Formula	Symmetry	lab value	Method	Calculated energy gap [eV]
KI	Fm-3m	band gap = 6.0 eV (rocksalt)	LDA	3.89